First-principles data

Formula & Symmetry & Case & Theory & Remark & ΔE_f [eV/atom] \\
\hline
trigonal W2MoReS8 & P3m1, no. 156 & - & r2SCAN+rVV10 & doubtful: it includes the strain energy of another functional's geometry & -0.84 \\
MoSeTe & - & sheet & GGA-PBE & - & -0.35 \\
orthorhombic ordered Ge0.5Si2Sn0.5C2 & Imm2, no. 44 & - & MACE-MPA-0 (machine-learned potential) & - & 0.04 \\
trigonal Pb6C5Ge & P3m1, no. 156 & - & PET-MAD-S 1.6 (machine-learned potential) & doubtful: it includes the strain energy of another functional's geometry & 1.29 \\